{"compound": "Ni3Ir4", "space_group": "I4/mmm", "method": "DFT (PBEsol)", "remark": "doubtful", "ΔEf [eV per atom]": 0.04}
{"compound": "Y5P4S", "space_group": "Immm", "method": "PET-OMat-S (machine-learned potential)", "ΔEf [eV per atom]": -1.79}
{"compound": "C20H8Cl2Mn2O8S2", "space_group": "P-1", "method": "rVV10", "ΔEf [eV per atom]": -0.45}
{"compound": "Hf5ZrO3", "space_group": "R3", "method": "r2SCAN meta-GGA", "ΔEf [eV per atom]": -1.87}
{"compound": "KMnAs", "space_group": "P4/nmm", "method": "MACE-MPA-0 (machine-learned potential)", "remark": "not the ground state; doubtful: it includes the strain energy of another functional's geometry", "ΔEf [eV per atom]": -0.31}
{"compound": "Sr2MnTaO6", "space_group": "Fm-3m", "method": "r2SCAN meta-GGA", "ΔEf [eV per atom]": -3.06}
{"compound": "GaAl5As4Sb2", "space_group": "P3m1", "method": "DFT (PBEsol)", "ΔEf [eV per atom]": -0.27}
{"compound": "NiRhAl2", "space_group": "Fm-3m", "method": "DFT-LDA", "ΔEf [eV per atom]": -0.86}
{"compound": "Rb3Na6SbAs2O12", "space_group": "I222", "method": "SevenNet-0 (machine-learned potential)", "ΔEf [eV per atom]": -1.70}
{"compound": "FeSn2", "space_group": "Fddd", "system": "in the ferromagnetic phase", "method": "AM05", "remark": "doubtful: it includes the strain energy of another functional's geometry", "ΔEf [eV per atom]": -0.05}
{"compound": "ordered Ba0.5Ca0.5Se0.5Te0.5", "space_group": "R3m", "method": "DFT (PBEsol)", "ΔEf [eV per atom]": -1.83}
{"compound": "BaAgZn2", "space_group": "R-3m", "method": "LDA+SOC", "ΔEf [eV per atom]": -0.19}
{"compound": "HfScZn4", "space_group": "P63mc", "method": "PET-OMAD-S (machine-learned potential)", "ΔEf [eV per atom]": -0.29}
{"compound": "GaAlAsBi", "space_group": "Pmn21", "method": "r2SCAN+rVV10", "ΔEf [eV per atom]": -0.16}
{"compound": "FrCsPtH2", "space_group": "P4/nmm", "method": "DFT (PBEsol)", "ΔEf [eV per atom]": -0.27}
{"compound": "HfZr2Pt2NiAl3", "space_group": "Cm", "method": "DFT (PBEsol)", "ΔEf [eV per atom]": -0.93}
{"compound": "AgCuHgGeSe4", "space_group": "Ama2", "method": "DFT (PBEsol)", "ΔEf [eV per atom]": -0.13}
{"compound": "CdSbAs", "space_group": "P3m1", "method": "RPA@r2SCAN", "remark": "doubtful: it includes the strain energy of another functional's geometry", "ΔEf [eV per atom]": 0.08}
{"compound": "ordered Hf0.5Ti0.5ZrO", "space_group": "P1", "method": "r2SCAN meta-GGA", "ΔEf [eV per atom]": -1.88}
{"compound": "PdNiSn6", "space_group": "P-1", "method": "SOGGA", "remark": "doubtful: it includes the strain energy of another functional's geometry", "ΔEf [eV per atom]": -0.21}
{"compound": "K3TeO4F", "space_group": "P-43m", "method": "HSE06 hybrid DFT", "ΔEf [eV per atom]": -1.73}
{"compound": "BaSnO2", "space_group": "Pmmn", "method": "rev-vdW-DF2", "ΔEf [eV per atom]": -2.13}
{"compound": "Mn2CoPt2Cu3", "space_group": "Amm2", "method": "r2SCAN meta-GGA", "ΔEf [eV per atom]": -0.25}
{"compound": "LaAlWO6", "space_group": "P312", "method": "DFT (PBEsol)", "ΔEf [eV per atom]": -2.92}
{"compound": "Sc2MnCuIn4", "space_group": "Amm2", "method": "r2SCAN meta-GGA", "remark": "doubtful: it includes the strain energy of another functional's geometry", "ΔEf [eV per atom]": -0.29}
{"compound": "Y2Pt6Al", "space_group": "C2/m", "method": "HSE06 hybrid DFT", "remark": "doubtful: it includes the strain energy of another functional's geometry", "ΔEf [eV per atom]": -1.24}
{"compound": "SnPbSSe", "space_group": "P2/m", "method": "AM05", "remark": "doubtful: it includes the strain energy of another functional's geometry", "ΔEf [eV per atom]": -0.44}
{"compound": "Si4CSn2Ge", "space_group": "P1", "method": "r2SCAN meta-GGA", "ΔEf [eV per atom]": 0.38}
{"compound": "CuCa2GaTe4", "space_group": "I-42m", "method": "DFT (PBEsol)", "ΔEf [eV per atom]": -0.69}
{"compound": "TaFeRh6", "space_group": "P4/mmm", "method": "mBEEF", "remark": "doubtful: it includes the strain energy of another functional's geometry", "ΔEf [eV per atom]": -0.40}
{"compound": "Fe7Ga", "space_group": "I4/mmm", "method": "DFT (PBEsol)", "ΔEf [eV per atom]": -0.05}
{"compound": "SnGeSSe3", "space_group": "P3m1", "method": "DFT-LDA", "remark": "doubtful: it includes the strain energy of another functional's geometry", "ΔEf [eV per atom]": -0.25}